Within rev-vdW-DF2, the reaction Ni(tmeda)Cl2* → Ni(CH3N(CH3)CH2CHN(CH3)CH3)Cl2* + H* on Al/Ni-terminated NiAl(110) precovered with 21.9 Ni per nm² (1.64 nm² cell, tmeda: tetramethylethylenediamine) (remark: this method missed its lab check on clean surfaces' barriers; the barrier may be too low, as DFT didn't follow the whole path) is found to have an Ea,app (from the gas-phase reactant) of -1.33 eV and a ΔΔE_TS (covered − clean, each vs. gas phase) of -1.88 eV.

the reaction Ru(Me-amd)2(CO)2* → Ru(Me-amd)(CO)2* + Me-amd* on Ru(10-15) precovered with 5.9 CH3 per nm² (1.69 nm² cell, Me-amd: N,N'-dimethylacetamidinate) was studied in RPBE//rev-vdW-DF2 (remark: the layer rearranges into a higher form than its reference, and a lower one may exist; the search may have missed a lower arrangement of the layer; the top lies below the separated reactants or products), where its Ea,app (from the gas-phase reactant) equals 3.31 eV and its ΔΔE_TS (covered − clean, each vs. gas phase) equals 5.15 eV.

SiH₃CH₃* → SiH₂CH₃* + H* on Co/Si-terminated CoSi(100) with 2.6 acac per nm² (1.56 nm² cell, acac: acetylacetonate) was studied in r2SCAN+rVV10//rev-vdW-DF2 (remark: the same calculation in rev-vdW-DF2 missed its lab check on clean surfaces' barriers; any barrier to entering the layer is left out; the slab's lower magnetic state isn't used), where its Ea,app (from the gas-phase reactant) equals -0.34 eV.

Within optB88-vdW//rev-vdW-DF2, the reaction SiH3N(CH3)2* → N(CH3)2* + SiH3* on Si-terminated IrSi(011) (axes b < a < c) precovered with 2.5 CH2CHCH2 per nm² (1.57 nm² cell) (remark: the same calculation in rev-vdW-DF2 missed its lab check on clean surfaces' barriers; the layer rearranges into a higher form than its reference, and a lower one may exist; the path may rise further; any barrier to entering the layer is left out; only an estimate, as no saddle converged) is found to have an Ea,app (from the gas-phase reactant) of -0.20 eV.

Within RPBE//rev-vdW-DF2, HCl dissociation (HCl* → Cl* + H*) on NbSi₂(101̄2), Si terminated, at a Cl precoverage of 5.2 per nm² (1.53 nm² cell) (remark: any barrier to entering the layer is left out) is found to have an Ea,app (from the gas-phase reactant) of 0.42 eV.

Within optB88-vdW//rev-vdW-DF2, H₂O* → OH* + H* on acac-precovered Rh(111) (1.9 acac/nm²) (1.57 nm² cell, acac: acetylacetonate) (remark: the same calculation in rev-vdW-DF2 missed its lab check on clean surfaces' barriers; any barrier to entering the layer is left out) is found to have an Ea,app (from the gas-phase reactant) of 0.21 eV.

the reaction Si2Cl6* → 2 SiCl3* on Si-terminated tetragonal MoSi2(112) precovered with 19.4 Mo per nm² (1.24 nm² cell) was studied in rev-vdW-DF2 (remark: this method missed its lab check on clean surfaces' barriers; only an estimate, as no saddle converged; a reactant or product has no intact minimum), where its Ea,app (from the gas-phase reactant) equals -1.30 eV.

Within r2SCAN+rVV10//rev-vdW-DF2, the reaction Ru(EtCp)2* → Ru(EtCp)* + (EtCp)* on Al-terminated RuAl(100) precovered with 13.6 H per nm² (1.61 nm² cell) (remark: the same calculation in rev-vdW-DF2 missed its lab check on clean surfaces' barriers; any barrier to entering the layer is left out; DFT didn't follow the whole path) is found to have an Ea,app (from the gas-phase reactant) of -0.19 eV.

Within RPBE//rev-vdW-DF2, the reaction SiH3CH3* → SiH2CH3* + H* on Si-terminated MnP-type RhSi(011) (axes b < a < c) precovered with 8.8 CH3 per nm² (1.58 nm² cell) (remark: the layer has a lower arrangement that the search missed; the barrier may be too high, as the path starts above the reactants' lowest state; counts from the reactant's rearranged layer; the top may be too high, as its layer is in a higher form than the reactant's; the search may have missed a lower arrangement of the layer) is found to have an Ea,app (from the gas-phase reactant) of 2.32 eV.

the reaction Ir(EtCp)(cod)* → Ir(cyclo[C(CHCH3)CHCHCHCH])(cod)* + H* on Ir(211) precovered with 1.1 (EtCp) per nm² (1.82 nm² cell, cod: 1,5-cyclooctadiene) was studied in RPBE//rev-vdW-DF2 (remark: the layer rearranges into a higher form than its reference, and a lower one may exist; the search may have missed a lower arrangement of the layer; any barrier to entering the layer is left out), where its Ea,app (from the gas-phase reactant) equals 1.18 eV.

Within rev-vdW-DF2, the reaction AlI3* → AlI2* + I* on Al/Ir-terminated IrAl(110) precovered with 3.9 Al per nm² (1.02 nm² cell) (remark: this method missed its lab check on clean surfaces' barriers) is found to have an Ea,app (from the gas-phase reactant) of -2.38 eV and a ΔΔE_TS (covered − clean, each vs. gas phase) of 0.85 eV.

Within r2SCAN+rVV10//rev-vdW-DF2, the surface step SiH₃N(CH₃)₂* → N(CH₃)₂* + SiH₃* on Si-terminated C54-TiSi₂(111) with a preadsorbed I coverage of 5.9 nm⁻² (1.36 nm² cell) (remark: the same calculation in rev-vdW-DF2 missed its lab check on clean surfaces' barriers; the layer has a lower arrangement that the search missed; the surface itself rearranges; any barrier to entering the layer is left out) is found to have an Ea,app (from the gas-phase reactant) of 0.13 eV.